Computed values

## fcc Rh Σ9 (114)[1-10] symmetrical tilt grain boundary with F impurity, solute replacing Rh at 1.1 Å from the GB plane, coverage of 1 atom per 1.23 nm²
r2SCAN results
remark: this method missed its lab check
E_seg vs. substitutional solute in bulk Rh (E_seg < 0: segregation favored): -0.67 eV

## W at the coincidence interface of Rh(111) with N-terminated TiN(111), one solute atom per 1.00 nm², matched at 16:13 surface cells, rotated by 13.9°, TiN strained by -0.4% and -0.4%
RPBE results
remark: not checked against measurements; an idealized interface, with no sites tried inside the TiN
solute segregation energy to the lowest-energy site from a substitutional site in bulk Rh (negative if bound): -0.28 eV